First-principles data

TASK predicts that Pd2Ni3GeSi3 (space group Amm2) (remark: doubtful) has a density of states within about 0.2 eV of the Fermi energy of 0.302 states/eV per atom.
DFT (PBEsol) gives CrAg3Se4 (space group P-43m) a density of states within about 0.2 eV of the Fermi energy of 0.482 states/eV per atom, a spin polarization P close to the Fermi level of 65.41 % and a largest on-site spin moment of 1.537 Bohr magnetons.
DFT (r2SCAN) gives TiNi (space group R-3m) a density of states within about 0.2 eV of the Fermi energy of 0.983 states/eV per atom, a mean magnitude of the group velocity on the Fermi surface of 2.074 10⁵ m/s and a relative energy vs. the P4/nmm polymorph of 209.8 meV per atom.
DFT-LDA predicts that CoNiCl6 (space group P-31m) (+3% uniaxial strain along [0001]) (remark: doubtful: the average over energy may be far from the value at the Fermi level itself, and can even change the other way) has a density of states within about 0.2 eV of the Fermi energy of 0.534 states/eV per atom.
rVV10 gives Hf3Te2 (space group I4/mmm) (+0.75% uniaxial strain along [100]) a density of states within about 0.2 eV of the Fermi energy of 0.528 states/eV per atom, an energy relative to the unstrained structure of 0.297 meV per atom and a σ_uniaxial (tensile > 0) of 0.607 GPa.
SG4 predicts that Sc2Nb2Fe2SiGe3 (space group Cm) (-1.5% biaxial strain in the (100) plane) has a density of states within about 0.2 eV of the Fermi energy of 0.699 states/eV per atom.
hybrid DFT (HSE06) gives epsilon-TiO a density of states within about 0.2 eV of the Fermi energy of 0.058 states/eV per atom.
DFT (r2SCAN) predicts that Ba2AsVN4 (space group P4mm) (on the lattice of Ba2PVN4) has a density of states within about 0.2 eV of the Fermi energy of 0.188 states/eV per atom.
revTPSS gives Ru3CoAl4 (space group I4/mmm) (+0.5% biaxial strain in the (110) plane) a density of states within about 0.2 eV of the Fermi energy of 0.649 states/eV per atom.
TM gives MnRh2Ni6 (space group C2/m) a density of states within about 0.2 eV of the Fermi energy of 1.306 states/eV per atom, a spin polarization P close to the Fermi level of -11.80 % and a largest on-site spin moment of 2.925 Bohr magnetons.
HSE12s gives Ir5GaAl4 (space group P4/mmm) (+4.5% shear strain between [110] and [001]) a density of states within about 0.2 eV of the Fermi energy of 0.182 states/eV per atom, an energy relative to the unstrained structure of 11.62 meV per atom and a τ_shear of 6.185 GPa.
r2SCAN+SOC predicts that B2 RhTi has a density of states within about 0.2 eV of the Fermi energy of 1.357 states/eV per atom.